## Pb₃Zr₂TiO₉ (lead zirconium titanium oxide) (P3m1)
LDA results
calculated band gap: 2.75 eV

## ZrTi₂Pt₃Si₃ (zirconium titanium platinum silicide) (P3m1), -1% (0001) biaxial strain
r2SCAN results
lowest optical-branch frequency at the BZ center (negative for an imaginary mode): 76.87 cm⁻¹
orientationally averaged electronic relative permittivity εr,∞: 15.92
directionally averaged long-wavelength refractive index: 3.990

## Cu₂HgSiSe₂Te₂ (Fmm2)
r2SCAN results
remark: without LO-TO splitting
maximum zone-center phonon frequency (no LO-TO splitting): 377 cm⁻¹

## intermetallic VNiPt₂ (P4/mmm)
PET-OMat-S (machine-learned potential) results
average volume per atom: 13.9 Å^3/atom